Computed values

| Crystal | Case | Theory | Remark | n_s(defect) − n_s(no defect) within the same atom's sphere |
|---|---|---|---|---|
| low-density amorphous InGaZnO4 (5.53 g/cm³) | In atom (with a share of the trapped electrons; neighbours O at 2.11, 2.25, 2.34 and 2.50 Å; nearest metal In at 3.25 Å; 2.19 Å from the defect) at an O vacancy (charge 0; the missing O was bonded to 1 In, 1 Ga and 1 Zn; nearest metals Zn at 2.2 Å, In at 2.2 Å, Ga at 2.6 Å, Zn at 3.2 Å and Zn at 3.3 Å) | r2SCAN meta-GGA | a learned potential made the glass; it may ionize in a larger cell | 0.21 |